According to HSE06 ΔSCF on r2SCAN+rVV10 geometries, a C atom (in C5H13AlO; bonded to 3 H and Al; one of 2 alike) of reacted AlMe2(OiPr) (inserted into a surface Si-O bond) on amorphous SiO2 after drying, with 1.4 free OH/nm² and exposed, strained Si centers (areal coverage of 0.69 per square nanometer) (remark: its lab check passed, but had no case like this; one small patch, and a learned potential made the glass; the surface is metastable, as it has a lower form; other products may be lower) has an E_B(C 1s) (adsorbate-free surface E_vac = 0, calibrated to one experimental line) of 289.03 eV.